Computed values

monoclinic IrPb$_4$Pt$_3$ (P2$_1$/m), (001) surface plane by DFT (r2SCAN) => surface formation energy 0.73 J m-2